Relaxed structures from a DFT study of interstitial H near the interface of amorphous SiO2 on monolayer MoS2

They can include metastable forms and reference structures, such as a clean host or a free molecule. Learned potentials proposed many of the starting structures, and made any amorphous part.

A periodic cell (H9Mo16O86S32Si41, charge -1), relaxed in HSE06+D3(BJ):
184
Lattice="12.6898 0 0 0 10.9897 0 0 0 22.2049" pbc="T T T"
S 0.614 0.086 1.323
S 3.791 0.086 1.32
S 6.968 0.09 1.336
S 10.135 0.086 1.334
S 2.203 2.84 1.328
S 5.383 2.84 1.337
S 8.556 2.836 1.342
S 11.724 2.836 1.333
S 0.622 5.58 1.335
S 3.793 5.579 1.341
S 2.212 8.314 1.337
S 5.38 8.324 1.339
S 8.555 8.34 1.347
S 11.722 8.325 1.33
S 6.958 5.572 1.363
S 10.15 5.575 1.352
Mo 0.622 1.916 2.867
Mo 3.79 1.92 2.86
Mo 6.967 1.919 2.877
Mo 10.142 1.917 2.876
Mo 2.207 4.665 2.876
Mo 5.373 4.663 2.887
Mo 8.56 4.662 2.885
Mo 11.73 4.666 2.879
Mo 0.622 7.413 2.869
Mo 3.79 7.408 2.879
Mo 6.974 7.415 2.879
Mo 10.139 7.413 2.877
Mo 2.203 10.158 2.857
Mo 5.376 10.166 2.866
Mo 8.551 10.162 2.878
Mo 11.725 10.159 2.867
S 0.623 0.084 4.401
S 3.78 0.095 4.388
S 6.96 0.088 4.411
S 10.138 0.081 4.404
S 2.207 2.828 4.405
S 5.372 2.824 4.412
S 8.557 2.828 4.418
S 11.733 2.836 4.4
S 0.622 5.585 4.415
S 3.786 5.579 4.42
S 6.968 5.581 4.418
S 10.144 5.581 4.418
S 2.203 8.335 4.407
S 5.381 8.331 4.398
S 8.555 8.332 4.418
S 11.728 8.33 4.408
H 5.02 9.246 6.497
O 11.204 1.374 7.066
H 11.752 6.571 7.115
O 4.784 9.944 7.116
H 10.818 0.561 7.396
O 11.034 3.93 7.732
O 11.085 6.589 7.804
H 10.231 8.273 7.798
O 0.692 2.679 7.939
O 9.691 9.075 7.85
Si 11.751 2.518 8.056
O 7.221 9.824 8.166
Si 5.656 10.118 8.454
Si 10.905 5.23 8.694
O 3.155 2.074 8.923
Si 8.444 9.039 8.875
O 5.381 0.624 8.995
Si 1.595 2.27 9.234
O 9.433 5.303 9.34
O 8.056 7.529 9.292
O 11.439 2.148 9.62
O 5.505 3.143 9.567
O 6.743 5.325 9.627
O 5.214 9.069 9.594
Si 4.583 1.837 9.672
O 0.967 0.85 9.772
O 12.078 5.112 9.794
Si 8.133 6.069 9.943
O 8.778 9.803 10.252
O 1.356 3.406 10.381
Si 5.614 4.5 10.428
O 4.193 5.242 10.387
Si 12.197 0.999 10.485
O 1.742 5.994 10.488
O 11.233 10.693 10.494
Si 0.659 4.824 10.739
Si 4.533 8.98 11.038
O 3.618 7.688 11.058
Si 3.175 6.173 11.206
Si 9.752 10.666 11.168
O 9.178 1.198 11.265
O 4.348 1.659 11.263
O 3.543 10.225 11.311
O 8.214 6.01 11.558
O 12.515 1.412 12.013
O 5.919 4.312 12.01
O 10.651 5.909 12.096
O 5.698 8.95 12.169
Si 3.774 0.526 12.26
O 9.242 3.611 12.326
O 0.27 4.93 12.318
Si 8.69 2.103 12.521
Si 9.249 5.23 12.514
O 7.069 2.119 12.572
O 0.786 10.002 12.618
O 9.801 10.052 12.667
O 3.09 5.822 12.786
O 2.38 1.06 12.862
O 12.564 7.55 12.876
Si 0.835 0.599 12.983
Si 11.986 6.048 12.987
Si 6.148 3.279 13.226
O 4.846 0.084 13.389
Si 5.888 9.833 13.524
Si 0.734 8.711 13.592
O 7.401 10.34 13.684
O 2.227 8.116 13.809
O 9.18 1.296 13.853
O 4.775 2.765 13.913
Si 8.965 10.665 13.93
O 9.014 5.545 14.067
Si 2.773 6.627 14.159
O 0.289 0.825 14.47
O 6.991 3.924 14.454
O 11.563 5.817 14.528
O 5.548 8.945 14.8
O 1.623 5.892 15.042
O 4.142 6.745 15.002
O 0.13 9.245 15.006
Si 10.092 5.97 15.194
O 9.513 10.042 15.293
Si 4.209 2.863 15.44
O 2.903 3.77 15.416
O 9.638 7.455 15.591
Si 0.351 10.72 15.669
Si 4.837 7.94 15.838
O 3.844 1.42 16.036
Si 6.906 3.73 16.064
Si 1.867 4.746 16.169
O 1.814 10.806 16.305
O 5.336 3.547 16.388
Si 9.443 8.842 16.383
O 7.719 2.394 16.518
O 10.092 4.974 16.458
O 0.587 3.854 16.644
O 11.945 0.145 16.73
O 3.776 8.754 16.722
O 5.975 7.362 16.839
O 7.545 4.96 16.901
Si 2.796 0.803 17.108
O 8.004 8.98 17.114
O 2.502 5.403 17.498
O 10.613 8.899 17.459
O 9.751 1.144 17.64
Si 9.001 4.915 17.652
O 1.975 1.982 17.846
Si 8.497 2.098 17.922
Si 6.737 8.338 17.896
Si 11.268 0.777 18.044
Si 0.714 2.991 18.042
H 1.346 8.741 17.969
Si 4.012 9.367 18.232
O 3.586 10.943 18.207
O 12.089 2.132 18.415
O 5.661 9.441 18.388
O 9.056 3.526 18.473
O 9.302 6.156 18.607
H 6.984 0.706 18.844
O 7.493 1.497 19.034
Si 11.045 9.034 19.033
Si 2.142 5.308 19.103
O 1.07 4.054 19.205
O 7.272 7.597 19.219
O 11.231 10.663 19.225
O 3.246 8.537 19.328
O 12.319 8.206 19.414
Si 1.385 8.301 19.386
H 3.885 4.085 19.747
O 1.547 6.663 19.656
Si 8.758 7.198 19.726
O 9.741 8.466 19.858
O 3.473 4.923 19.951
O 1.357 9.313 20.705
H 2.258 9.576 20.897
O 8.631 6.476 21.159
H 7.826 5.986 21.335

A periodic cell (H17Mo32O172S64Si82, charge +1), relaxed in HSE06+D3(BJ):
367
Lattice="12.6898 10.9897 0 -12.6898 10.9897 0 0 0 22.2049" pbc="T T T"
S -0.655 2.815 1.495
S 2.518 2.82 1.502
S -5.413 5.541 1.516
S -2.237 5.555 1.509
S 0.932 5.562 1.51
S 4.099 5.552 1.512
S -6.986 8.299 1.504
S -3.82 8.305 1.511
S -0.666 8.294 1.521
S 2.522 8.301 1.543
S 5.682 8.3 1.506
S 8.851 8.307 1.488
S -5.417 11.046 1.505
S -2.242 11.037 1.503
S 0.928 11.045 1.514
S 4.097 11.047 1.507
S 7.267 11.049 1.498
S -11.755 11.062 1.492
S -8.582 11.057 1.5
S 10.442 11.051 1.485
S -7 13.797 1.506
S -3.83 13.782 1.499
S -0.656 13.785 1.496
S 2.516 13.792 1.503
S 5.693 13.792 1.506
S 8.863 13.795 1.5
S -5.426 16.528 1.507
S -2.243 16.524 1.487
S 0.937 16.532 1.491
S 4.112 16.529 1.503
S -0.66 19.287 1.486
S 2.543 19.293 1.525
Mo 0.931 1.896 3.032
Mo -3.821 4.629 3.044
Mo -0.655 4.641 3.04
Mo -5.404 7.381 3.04
Mo 7.281 7.381 3.027
Mo -10.172 10.148 3.036
Mo -7.004 10.135 3.042
Mo -3.834 10.127 3.043
Mo -0.659 10.129 3.05
Mo 5.686 10.135 3.042
Mo 8.858 10.126 3.025
Mo -8.588 12.885 3.037
Mo -5.415 12.877 3.043
Mo -2.244 12.873 3.038
Mo 0.93 12.88 3.042
Mo 4.104 12.881 3.039
Mo 7.28 12.876 3.041
Mo 10.449 12.877 3.031
Mo -7.007 15.622 3.047
Mo -3.826 15.616 3.031
Mo -0.656 15.626 3.025
Mo 2.519 15.625 3.039
Mo 5.69 15.619 3.047
Mo -2.254 18.365 3.01
Mo 0.93 18.365 3.024
Mo 4.119 18.36 3.036
Mo -0.656 21.127 3.018
Mo 2.515 4.641 3.05
Mo -2.247 7.381 3.052
Mo 0.923 7.383 3.058
Mo 4.107 7.377 3.053
Mo 2.516 10.142 3.057
S 10.443 11.033 4.548
S -0.664 19.285 4.546
S -0.653 2.81 4.557
S 2.513 2.803 4.579
S -5.407 5.547 4.581
S -2.242 5.545 4.581
S 0.924 5.55 4.591
S 4.103 5.547 4.591
S -6.991 8.292 4.567
S -3.834 8.297 4.585
S -0.663 8.3 4.594
S 2.518 8.303 4.59
S 5.706 8.293 4.566
S 8.865 8.292 4.559
S -5.419 11.048 4.582
S -2.254 11.039 4.567
S 7.281 11.043 4.575
S -11.768 11.053 4.569
S -8.592 11.061 4.573
S 0.925 11.056 4.591
S 4.105 11.064 4.579
S -7.002 13.791 4.583
S -3.825 13.792 4.578
S -0.657 13.806 4.559
S 2.517 13.796 4.579
S 5.693 13.788 4.583
S 8.871 13.785 4.579
S -5.406 16.54 4.571
S -2.244 16.543 4.557
S 0.924 16.543 4.569
S 4.105 16.537 4.581
S 2.517 19.289 4.56
H -7.814 8.788 6.816
H 4.878 8.785 6.779
O -1.552 1.407 7.074
O -1.604 12.411 7.092
O -8.098 9.537 7.344
O 4.612 9.559 7.28
H -0.786 6.767 7.357
H -1.912 11.573 7.443
H 10.765 11.591 7.436
H -0.78 17.759 7.373
O -1.705 3.983 7.671
H -2.503 8.303 7.709
O -3.044 9.107 7.737
O 9.65 9.102 7.738
O -1.714 14.976 7.686
H -2.498 19.288 7.717
O -1.631 6.661 7.799
O -1.63 17.652 7.803
O 0.633 2.738 7.911
O 0.614 13.713 7.911
Si -0.997 2.577 8.029
O -5.532 9.842 8.008
O 7.17 9.849 8
Si -1.017 13.565 8.044
Si 5.623 10.086 8.419
Si -7.07 10.088 8.458
Si -1.85 5.276 8.639
Si -4.308 9.068 8.739
Si 8.386 9.071 8.74
O -7.437 11.64 8.699
O 5.255 11.634 8.678
Si -1.85 16.272 8.651
O -9.601 13.141 8.871
O 3.075 13.116 8.859
O -4.714 7.557 9.142
O 7.975 7.562 9.15
Si 1.534 2.331 9.206
O -3.353 5.328 9.212
Si 1.523 13.308 9.201
O -3.349 16.329 9.233
O 5.481 14.104 9.438
O -6.061 5.367 9.485
Si -8.147 12.817 9.523
Si 4.537 12.807 9.502
O -7.187 14.102 9.476
O -6.06 16.365 9.513
O -1.31 2.221 9.596
O -1.316 13.216 9.616
O 0.908 0.909 9.746
O -0.701 5.138 9.763
Si -4.658 6.098 9.796
O 5.459 9.267 9.795
O 0.894 11.892 9.751
O -0.689 16.138 9.764
Si -4.656 17.099 9.815
O -7.205 9.303 9.859
O -3.978 9.834 10.117
O 8.718 9.835 10.12
O 4.064 5.119 10.279
Si -7.148 15.479 10.309
Si 5.539 15.473 10.282
O 4.068 16.12 10.273
Si -0.562 1.053 10.438
O 1.282 3.45 10.367
O 1.653 6.034 10.441
O -1.528 10.746 10.442
O 11.178 10.736 10.409
O 1.292 14.442 10.354
O 1.664 17.031 10.448
Si -0.569 12.046 10.458
Si 0.571 4.864 10.71
O 3.684 7.623 10.742
Si 0.585 15.855 10.704
O 3.697 18.624 10.744
Si 4.524 8.932 11.043
Si 9.683 10.691 11.049
Si 3.133 6.166 11.062
Si -8.169 8.946 11.082
Si -3.031 10.694 11.059
O -8.317 12.516 11.103
O 4.389 12.508 11.084
Si 3.145 17.167 11.063
O -3.606 12.217 11.154
O 9.115 12.215 11.15
O -9.249 10.121 11.329
O 3.456 10.115 11.302
O -4.573 6.037 11.411
O -4.564 17.044 11.431
O -6.825 15.341 11.899
O 5.868 15.316 11.867
O -0.268 1.448 11.983
O -2.137 5.968 12.003
O -0.25 12.445 11.995
O -2.127 16.941 12.009
Si -8.972 11.486 12.149
Si 3.739 11.473 12.132
O -3.529 3.647 12.217
O -3.545 14.636 12.218
O 0.17 4.986 12.29
O 5.498 8.768 12.33
O 0.189 15.973 12.287
Si -3.543 5.27 12.377
O -7.233 8.772 12.398
Si -4.094 13.123 12.402
O 7.001 13.118 12.447
Si 8.621 13.121 12.397
Si -3.539 16.257 12.386
O 0.74 10.056 12.518
O -5.713 13.13 12.459
O 0.73 21.047 12.531
O -3.03 10.069 12.559
O 9.715 10.071 12.551
O 3.097 5.921 12.67
O -10.353 12.118 12.685
O 2.361 12.105 12.674
O 3.118 16.928 12.676
O -0.18 7.6 12.757
O -0.181 18.588 12.767
Si -0.815 6.125 12.909
Si -11.88 11.643 12.885
Si 0.832 11.637 12.884
Si -0.801 17.104 12.908
Si -6.626 14.295 13.103
Si 6.068 14.275 13.074
O -7.947 11.09 13.342
O 4.774 11.065 13.312
Si 0.684 8.753 13.466
Si 5.79 9.82 13.529
Si 0.677 19.744 13.477
Si -6.946 9.839 13.585
O -5.425 10.336 13.614
O 7.308 10.333 13.553
O 2.191 8.187 13.701
O -3.629 12.308 13.743
O 9.09 12.305 13.737
O 4.674 13.751 13.716
O 2.183 19.179 13.721
Si -3.862 10.692 13.813
Si 8.862 10.688 13.795
O -8.02 13.786 13.757
O -3.823 5.597 13.922
O -3.802 16.577 13.937
Si 2.761 6.708 14.04
Si 2.762 17.701 14.048
O 6.866 14.909 14.343
O 0.392 0.87 14.422
O 0.425 11.852 14.422
O -5.805 14.909 14.368
O -1.289 5.986 14.455
O -1.261 16.954 14.457
O 1.6 5.981 14.93
O 4.132 6.813 14.905
O 5.525 9.079 14.926
O 0.055 9.265 14.882
O 1.603 16.957 14.928
O 4.115 17.813 14.942
O 0.053 20.259 14.899
O -7.257 9.13 14.996
Si -2.79 6.038 15.075
Si -2.758 17.014 15.08
O -3.334 10.075 15.191
O 9.373 10.066 15.182
Si 4.076 13.811 15.221
O 2.799 14.766 15.212
O 2.824 3.821 15.286
Si -8.599 13.851 15.27
O -3.365 7.469 15.546
O -3.314 18.453 15.549
Si 0.282 10.718 15.566
Si 0.283 21.719 15.568
Si 4.816 7.948 15.822
O -9.061 12.399 15.799
O 3.62 12.363 15.755
Si -7.909 7.953 15.875
Si 6.755 14.674 15.939
Si 1.805 4.81 16.029
Si -5.902 14.68 15.968
Si 1.807 15.751 15.988
O 5.182 14.433 16.237
O -2.777 5 16.31
Si -3.446 8.897 16.28
Si 9.259 8.889 16.272
O -7.473 14.445 16.279
O -2.736 15.987 16.324
O -11.016 10.702 16.384
O 1.658 10.691 16.401
O 7.576 13.346 16.402
O -5.076 13.357 16.435
O 0.514 3.931 16.507
O -0.903 11.189 16.513
O 0.512 14.9 16.495
O 11.812 11.185 16.551
O 3.672 8.668 16.707
O -5.329 4.913 16.809
O -9.066 8.616 16.81
O -5.286 15.913 16.828
O -6.774 7.4 16.906
O 5.934 7.382 16.868
Si 2.696 11.792 16.947
Si -10.007 11.818 16.962
O -4.84 9.128 17.107
O 7.875 9.105 17.106
O -2.179 8.916 17.261
O 2.475 16.358 17.349
O -2.16 19.908 17.27
O 2.434 5.439 17.387
Si -3.849 4.904 17.515
O 9.616 12.124 17.531
Si -3.807 15.898 17.53
O -3.066 12.106 17.582
O 1.862 1.999 17.699
O 1.898 12.993 17.672
Si -4.299 13.095 17.843
Si 8.358 13.085 17.805
Si 0.618 3.033 17.875
Si 6.668 8.376 17.934
Si -1.519 11.798 17.863
Si 11.156 11.844 17.857
Si 0.627 13.983 17.852
Si -6.017 8.394 17.961
O -9.085 11.037 18.038
O 3.632 11.029 18.012
Si 3.854 9.429 18.124
O -0.721 2.204 18.226
Si -8.832 9.454 18.168
O -0.699 13.155 18.22
O -3.745 3.517 18.332
O -3.698 14.518 18.356
O -3.539 6.129 18.49
O 5.446 9.294 18.523
O -3.484 17.133 18.497
O -7.253 9.306 18.567
O -0.031 8.499 18.74
Si -1.545 9.073 18.735
H 6.772 11.783 18.738
H -5.847 11.785 18.821
Si -1.615 20.121 18.76
O 7.375 12.499 18.942
Si 2.127 16.175 18.925
O -0.072 19.567 18.906
Si 2.107 5.245 18.977
O -1.443 10.675 19.036
O -5.3 12.553 18.987
O 1.006 4.04 19.078
O 2.725 8.825 19.101
O 11.196 10.724 19.052
O 1.014 15.002 19.059
O 7.389 7.768 19.247
O -9.987 8.895 19.205
O -5.286 7.799 19.269
H 4.013 4.197 19.497
O 1.485 17.551 19.497
Si 1.33 19.124 19.521
O 1.496 6.579 19.613
Si 1.312 8.181 19.606
H 3.996 15.172 19.644
Si -3.809 7.213 19.656
O -2.594 8.293 19.707
Si -3.829 18.2 19.657
O -2.63 19.317 19.735
O 3.457 4.914 19.801
O 3.445 15.934 19.818
O -3.853 6.555 21.119
O 0.985 8.772 21.066
O -3.858 17.545 21.119
O 1.112 19.553 21.191
H -4.621 6.052 21.396
H -4.624 17.049 21.415
H 1.674 8.708 21.735
H 0.265 19.416 21.684
H 1.845 19.463 21.878

A periodic cell (H17Mo32O172S64Si82, net moment 1 μB), relaxed in HSE06+D3(BJ):
367
Lattice="12.6898 10.9897 0 -12.6898 10.9897 0 0 0 22.2049" pbc="T T T"
H -1.712 19.797 0.364
S -0.905 19.331 1.373
S -0.788 2.802 1.516
S 2.39 2.803 1.521
S -5.546 5.531 1.55
S -2.368 5.541 1.538
S 0.804 5.548 1.534
S 3.97 5.539 1.535
S -7.124 8.28 1.545
S -3.95 8.291 1.54
S -0.791 8.282 1.546
S 5.547 8.289 1.537
S 8.699 8.302 1.517
S -11.872 11.043 1.511
S -8.711 11.033 1.526
S -5.544 11.03 1.53
S -2.366 11.023 1.53
S 0.803 11.033 1.546
S 3.967 11.037 1.544
S 7.129 11.042 1.533
S 10.293 11.056 1.51
S -7.125 13.781 1.524
S -3.952 13.768 1.522
S -0.774 13.773 1.53
S 2.392 13.785 1.549
S 5.559 13.785 1.548
S 8.724 13.787 1.534
S -5.551 16.519 1.525
S -2.361 16.503 1.513
S 2.394 8.287 1.574
S 0.823 16.533 1.561
S 3.975 16.522 1.565
S 2.402 19.258 1.586
Mo 0.802 1.879 3.05
Mo -2.396 18.36 3.018
Mo -0.799 21.12 3.015
Mo -3.951 4.619 3.076
Mo -0.782 4.627 3.063
Mo 2.387 4.624 3.071
Mo -5.528 7.369 3.075
Mo -2.373 7.369 3.078
Mo 0.796 7.368 3.084
Mo 3.976 7.36 3.081
Mo 7.146 7.367 3.056
Mo -10.301 10.131 3.066
Mo -7.128 10.123 3.072
Mo -3.959 10.115 3.07
Mo -0.785 10.114 3.079
Mo 2.387 10.125 3.09
Mo 5.554 10.122 3.077
Mo 8.72 10.119 3.058
Mo -8.714 12.87 3.056
Mo -5.541 12.864 3.064
Mo -2.369 12.858 3.064
Mo 0.806 12.863 3.08
Mo 3.976 12.865 3.082
Mo 7.147 12.865 3.078
Mo 10.316 12.87 3.059
Mo -7.132 15.608 3.065
Mo -3.953 15.604 3.052
Mo -0.784 15.611 3.06
Mo 2.394 15.599 3.103
Mo 5.563 15.608 3.093
Mo 3.995 18.354 3.099
Mo 0.854 18.324 3.154
S -0.778 2.797 4.577
S 2.385 2.785 4.597
S -5.529 5.538 4.618
S -2.367 5.533 4.607
S 0.797 5.532 4.614
S 3.977 5.526 4.613
S -7.103 8.288 4.605
S -3.954 8.288 4.613
S -0.789 8.284 4.62
S 2.388 8.283 4.62
S 5.573 8.274 4.595
S 8.736 8.278 4.585
S -11.907 11.035 4.58
S -5.543 11.04 4.607
S -2.382 11.027 4.595
S 0.795 11.036 4.624
S 3.974 11.043 4.617
S 7.148 11.031 4.612
S 10.319 11.021 4.571
S -8.72 11.055 4.596
S -7.129 13.778 4.601
S -3.952 13.78 4.599
S -0.787 13.79 4.588
S 2.391 13.764 4.63
S 5.566 13.774 4.625
S 8.744 13.775 4.612
S -5.534 16.522 4.593
S -2.377 16.536 4.575
S 3.984 16.521 4.637
S -0.798 19.279 4.55
S 2.421 19.299 4.645
S 0.795 16.491 4.653
H 4.897 8.841 6.748
H -7.801 8.864 6.74
O -1.562 1.392 7.096
O -1.563 12.368 7.107
H -0.836 6.712 7.244
H -0.845 17.681 7.225
O -8.084 9.576 7.32
O 4.611 9.559 7.318
H -1.902 11.548 7.47
H 10.803 11.554 7.454
O -1.696 3.972 7.674
H -2.479 8.31 7.708
O -3.016 9.116 7.745
O 9.673 9.11 7.738
O -1.707 14.953 7.678
H -2.481 19.292 7.697
O -1.628 6.648 7.782
O -1.631 17.628 7.772
O 0.641 2.724 7.906
O 0.633 13.71 7.909
Si -0.99 2.566 8.033
O -5.509 9.844 8.001
O 7.182 9.844 7.998
Si -0.996 13.549 8.039
Si -7.05 10.092 8.44
Si 5.641 10.09 8.435
Si -1.838 5.27 8.634
Si -1.841 16.256 8.633
Si -4.288 9.072 8.736
Si 8.404 9.072 8.732
O -7.401 11.643 8.715
O 5.283 11.642 8.699
O -9.587 13.128 8.867
O 3.097 13.122 8.865
O -4.688 7.559 9.139
O 8.001 7.561 9.142
Si 1.548 2.325 9.199
O -3.335 5.326 9.225
Si 1.543 13.31 9.2
O -3.337 16.317 9.227
O -6.043 5.375 9.495
Si -8.129 12.82 9.521
Si 4.557 12.815 9.513
O -7.181 14.114 9.46
O 5.499 14.113 9.453
O -6.047 16.372 9.501
O -1.291 2.227 9.607
O -1.295 13.215 9.614
O 0.923 0.906 9.747
O -0.683 5.141 9.755
Si -4.638 6.104 9.801
O -7.201 9.275 9.82
O 5.491 9.283 9.82
O 0.917 11.892 9.75
O -0.684 16.129 9.752
Si -4.639 17.097 9.804
O -3.964 9.837 10.118
O 8.73 9.841 10.111
O 4.079 5.134 10.272
Si -7.136 15.487 10.298
Si 5.552 15.486 10.292
O 4.083 16.134 10.267
Si -0.544 1.056 10.445
O 1.303 3.454 10.353
O 1.668 6.04 10.438
O -1.506 10.742 10.422
O 11.189 10.743 10.414
O 1.302 14.442 10.352
O 1.668 17.028 10.435
Si -0.548 12.043 10.451
Si 0.589 4.866 10.699
O 3.694 7.636 10.735
Si 0.589 15.854 10.696
O 3.682 18.635 10.743
Si -3.006 10.696 11.05
Si 9.69 10.699 11.043
Si 3.148 6.178 11.058
Si -8.158 8.947 11.055
Si 4.536 8.942 11.051
O -3.578 12.22 11.144
O 9.118 12.222 11.139
O -8.293 12.534 11.104
O 4.4 12.521 11.095
Si 3.146 17.171 11.057
O -9.22 10.138 11.3
O 3.468 10.127 11.303
O -4.553 6.051 11.417
O -4.553 17.042 11.42
O -6.811 15.341 11.885
O 5.875 15.335 11.879
O -0.243 1.451 11.986
O -2.116 5.97 12.001
O -0.242 12.439 11.991
O -2.116 16.958 12
Si -8.944 11.491 12.141
Si 3.748 11.483 12.137
O -3.517 3.653 12.205
O -3.519 14.641 12.207
O 0.19 4.984 12.281
O 0.191 15.975 12.278
Si -3.523 5.274 12.376
O -7.204 8.773 12.356
O 5.492 8.767 12.35
O -5.687 13.135 12.443
Si -4.068 13.128 12.391
O 7.006 13.133 12.437
Si 8.625 13.129 12.386
Si -3.523 16.263 12.377
O 0.756 10.056 12.519
O 9.713 10.079 12.544
O 0.757 21.048 12.518
O -2.985 10.076 12.55
O 3.118 5.933 12.666
O -10.326 12.118 12.68
O 2.368 12.113 12.675
O 3.118 16.921 12.665
O -0.157 7.6 12.756
O -0.159 18.592 12.752
Si -0.792 6.124 12.905
Si -11.853 11.641 12.883
Si 0.841 11.639 12.884
Si -0.791 17.115 12.902
Si -6.609 14.293 13.088
Si 6.08 14.287 13.082
O -7.918 11.079 13.327
O 4.776 11.072 13.322
Si 0.703 8.755 13.469
Si -6.907 9.83 13.549
Si 5.791 9.826 13.542
O 7.307 10.343 13.548
Si 0.701 19.745 13.467
O -5.39 10.344 13.559
O 2.21 8.191 13.705
O -3.602 12.314 13.731
O 9.092 12.314 13.726
O -8.001 13.777 13.739
O 4.688 13.767 13.73
O 2.207 19.179 13.704
Si -3.833 10.696 13.797
Si 8.863 10.697 13.789
O -3.796 5.591 13.925
O -3.792 16.58 13.926
Si 2.781 6.711 14.042
Si 2.779 17.699 14.04
O 6.892 14.906 14.348
O 0.42 0.867 14.417
O 0.431 11.854 14.42
O -5.793 14.91 14.354
O -1.259 16.976 14.448
O -1.262 5.983 14.451
O 1.619 5.98 14.925
O 4.15 6.818 14.909
O -7.177 9.097 14.949
O 5.529 9.09 14.942
O 0.075 9.268 14.885
O 1.617 16.965 14.922
O 4.145 17.808 14.911
O 0.074 20.259 14.883
Si -2.762 6.039 15.075
Si -2.757 17.031 15.074
O -3.321 10.077 15.178
O 9.373 10.078 15.172
Si 4.099 13.83 15.242
O 2.841 14.804 15.247
O 2.847 3.824 15.262
Si -8.585 13.84 15.252
O -3.334 7.474 15.534
O -3.331 18.465 15.533
Si 0.298 10.723 15.568
Si 0.299 21.714 15.564
Si -7.872 7.952 15.841
Si 4.826 7.951 15.835
O -9.055 12.392 15.773
O 3.629 12.383 15.765
Si 6.794 14.669 15.946
Si 1.826 4.801 16.019
Si -5.889 14.674 15.953
Si 1.825 15.781 16.011
O -2.742 5.008 16.314
Si -3.434 8.9 16.271
Si 9.256 8.903 16.265
O -7.458 14.431 16.262
O 5.224 14.423 16.253
O -2.732 16.002 16.315
O -11.008 10.707 16.386
O 1.675 10.703 16.399
O 7.625 13.345 16.403
O -5.057 13.351 16.41
O 0.536 3.919 16.493
O -0.888 11.19 16.513
O 11.809 11.187 16.519
O 0.535 14.903 16.49
O -9.021 8.655 16.733
O 3.678 8.664 16.72
O -5.29 4.91 16.812
O -5.28 15.906 16.816
O -6.75 7.386 16.88
O 5.944 7.385 16.879
Si -9.983 11.81 16.957
Si 2.706 11.807 16.956
O -4.828 9.125 17.089
O 7.862 9.129 17.082
O -2.17 8.925 17.256
O -2.174 19.916 17.256
O 2.456 5.427 17.378
O 2.462 16.403 17.368
Si -3.811 4.904 17.521
Si -3.801 15.898 17.523
O -3.05 12.104 17.573
O 9.64 12.105 17.561
O 1.902 2.007 17.69
O 1.908 13 17.688
Si -4.288 13.089 17.824
Si 8.396 13.083 17.815
Si 0.642 3.019 17.863
Si -6.01 8.388 17.94
Si 6.683 8.39 17.936
Si -1.501 11.807 17.861
Si 11.187 11.814 17.859
Si 0.643 14.005 17.861
O -9.049 11.034 18.014
O 3.645 11.034 18.012
Si -8.831 9.435 18.14
Si 3.861 9.434 18.132
O -0.69 2.182 18.212
O -0.686 13.165 18.213
O -3.7 3.515 18.333
O -3.689 14.511 18.337
O -3.502 6.126 18.499
O -7.241 9.295 18.535
O 5.452 9.294 18.533
O -3.488 17.122 18.5
O -0.021 8.504 18.724
Si -1.535 9.08 18.73
O -0.018 19.508 18.722
Si -1.533 20.079 18.725
H -5.864 11.792 18.78
H 6.805 11.792 18.755
O 7.391 12.524 18.947
Si 2.118 5.239 18.967
O -1.428 10.681 19.034
O 11.257 10.689 19.035
O -5.297 12.543 18.958
Si 2.119 16.224 18.957
O 1.014 4.038 19.064
O 2.727 8.841 19.112
O -9.965 8.851 19.128
O 1.013 15.026 19.06
O -5.27 7.792 19.245
O 7.43 7.799 19.24
H 3.973 4.139 19.561
O 1.511 6.581 19.588
Si 1.314 8.181 19.6
H 3.976 15.135 19.564
O 1.508 17.571 19.566
Si -3.79 18.214 19.649
Si 1.313 19.169 19.598
Si -3.798 7.217 19.653
O -2.581 8.298 19.703
O -2.57 19.297 19.712
O 3.46 4.909 19.803
O 3.459 15.903 19.8
O -3.861 6.569 21.12
O 0.962 8.751 21.061
O -3.846 17.574 21.12
O 0.946 19.711 21.069
H -4.653 6.111 21.406
H -4.628 17.1 21.41
H 1.621 8.662 21.756
H 1.596 19.592 21.771
